First-principles data

Calculations on LiCu2Si (Fm-3m) (r2SCAN structure) with PBEsol + Boltzmann transport with a constant mean free path (remark: the same calculation in r2SCAN missed its lab check) yield an ordinary weak-field Hall coefficient at 295 K (negative if electron-like) of 1.59 ×10⁻¹⁰ m³/C.
With HSE06//r2SCAN+rVV10, we obtain for the removal of one surface atom as ZnBr2(g) on initially pristine wurtzite ZnO(10-10) with HBr adsorbed at 1.5 nm⁻² (1.34 nm² cell) (remark: not checked against measurements; an upper bound) a removal energy (at the easiest site found, with any ligands taken from the surface) of 3.72 eV.